formula  space group  functional  result
monoclinic Ca2O8P2Pd  C2/m, #12  r²SCAN  electron DOS mass mde 9.7 mₑ; electron effective density of states (Nc) at 300 K 7.6e+20 cm^-3; energy difference between the first and second conduction bands 3.92 eV; hole effective mass mh* 5.2 mₑ; density of states effective mass of holes 16 mₑ; valence band effective density of states Nv at 300 K 1.7e+21 cm^-3
monoclinic Cl8OOs2  C2/m, #12  r2SCAN+rVV10  electron DOS mass mde 7.8 mₑ; electron effective density of states (Nc) at 300 K 5.5e+20 cm^-3; energy separation to the next conduction band of the same spin 0.04 eV; hole effective mass mh* 4.6 mₑ; density of states effective mass of holes 4.3 mₑ; valence band effective density of states Nv at 300 K 2.2e+20 cm^-3
SrLa2Co3O9  P-1  r2SCAN+U  electron DOS mass mde 0.96 mₑ; electron effective density of states (Nc) at 300 K 2.4e+19 cm^-3; energy separation to the next conduction band of the same spin 0.32 eV; spin splitting between the conduction band edges 0.35 eV; hole effective mass mh* 0.66 mₑ; density of states effective mass of holes 0.67 mₑ
monoclinic O12P3TiVZn  Cc, #9  r2SCAN+U  electron DOS mass mde 11 mₑ; electron effective density of states (Nc) at 300 K 9.8e+20 cm^-3; energy separation to the next conduction band of the same spin 0.00 eV; spin splitting between the conduction band edges 0.06 eV; hole effective mass mh* 9.0 mₑ; density of states effective mass of holes 4.5 mₑ
orthorhombic potassium difluorophosphate  Pnma, #62  r²SCAN  electron DOS mass mde 0.57 mₑ; electron effective density of states (Nc) at 300 K 1.1e+19 cm^-3; energy difference between the first and second conduction bands 1.89 eV; hole effective mass mh* 8.0 mₑ; density of states effective mass of holes 14 mₑ; valence band effective density of states Nv at 300 K 1.2e+21 cm^-3
KNaVSe3  C2/c  r2SCAN+rVV10  electron DOS mass mde 3.9 mₑ; electron effective density of states (Nc) at 300 K 1.9e+20 cm^-3; energy separation to the next conduction band of the same spin 0.04 eV; spin splitting between the conduction band edges 0.82 eV; hole effective mass mh* 1.1 mₑ; density of states effective mass of holes 1.2 mₑ
V2Ru2SbAs  Pm  r²SCAN  electron DOS mass mde 0.75 mₑ; electron effective density of states (Nc) at 300 K 1.6e+19 cm^-3; energy difference between the first and second conduction bands 0.03 eV; hole effective mass mh* 0.88 mₑ; density of states effective mass of holes 1.2 mₑ; valence band effective density of states Nv at 300 K 3.2e+19 cm^-3
trigonal Ba3Fe2MoO9  P-3m1, #164  r2SCAN+U  electron DOS mass mde 6.9 mₑ; electron effective density of states (Nc) at 300 K 4.6e+20 cm^-3; energy separation to the next conduction band of the same spin 0.04 eV; hole effective mass mh* 1.4 mₑ; density of states effective mass of holes 4.2 mₑ; valence band effective density of states Nv at 300 K 2.1e+20 cm^-3
orthorhombic La3O6Sc  Cmc21, #36  r²SCAN  electron DOS mass mde 1.3 mₑ; electron effective density of states (Nc) at 300 K 3.5e+19 cm^-3; energy difference between the first and second conduction bands 0.26 eV; hole effective mass mh* 4.2 mₑ; density of states effective mass of holes 6.5 mₑ; valence band effective density of states Nv at 300 K 4.2e+20 cm^-3
orthorhombic CaCr2S4  Imma, #74  r²SCAN  electron DOS mass mde 0.38 mₑ; electron effective density of states (Nc) at 300 K 5.9e+18 cm^-3; energy separation to the next conduction band of the same spin 0.13 eV; spin splitting between the conduction band edges 0.13 eV; hole effective mass mh* 2.2 mₑ; density of states effective mass of holes 3.1 mₑ
orthorhombic Cu8S6Si  Pmn21, #31  r²SCAN  electron DOS mass mde 0.29 mₑ; electron effective density of states (Nc) at 300 K 3.9e+18 cm^-3; energy difference between the first and second conduction bands 0.83 eV; hole effective mass mh* 2.0 mₑ; density of states effective mass of holes 2.1 mₑ; valence band effective density of states Nv at 300 K 7.6e+19 cm^-3
monoclinic Al3Cl12NaNi  P21/c, #14  r2SCAN+U+rVV10  electron DOS mass mde 18 mₑ; electron effective density of states (Nc) at 300 K 1.9e+21 cm^-3; energy separation to the next conduction band of the same spin 0.00 eV; spin splitting between the conduction band edges 2.48 eV; hole effective mass mh* 27 mₑ; density of states effective mass of holes 7.3 mₑ
monoclinic C9H7NS2  P21/c, #14  r2SCAN+rVV10  electron DOS mass mde 5.8 mₑ; electron effective density of states (Nc) at 300 K 3.5e+20 cm^-3; energy difference between the first and second conduction bands 0.00 eV; hole effective mass mh* 19 mₑ; density of states effective mass of holes 12 mₑ; valence band effective density of states Nv at 300 K 1e+21 cm^-3
tetragonal K2Te4TlV  I-42m, #121  r2SCAN+rVV10  electron DOS mass mde 1.2 mₑ; electron effective density of states (Nc) at 300 K 3.3e+19 cm^-3; energy difference between the first and second conduction bands 0.54 eV; hole effective mass mh* 0.85 mₑ; density of states effective mass of holes 0.83 mₑ; valence band effective density of states Nv at 300 K 1.9e+19 cm^-3
SrMo3(BO3)4  P1  r2SCAN+U  electron DOS mass mde 16 mₑ; electron effective density of states (Nc) at 300 K 1.6e+21 cm^-3; energy separation to the next conduction band of the same spin 1.14 eV; hole effective mass mh* 13 mₑ; density of states effective mass of holes 13 mₑ; valence band effective density of states Nv at 300 K 1.2e+21 cm^-3
LiGaPaCl6  P-31c  r2SCAN+rVV10  electron DOS mass mde 18 mₑ; electron effective density of states (Nc) at 300 K 1.9e+21 cm^-3; energy separation to the next conduction band of the same spin 0.00 eV; spin splitting between the conduction band edges 0.34 eV; density of states effective mass of holes 23 mₑ; valence band effective density of states Nv at 300 K 2.8e+21 cm^-3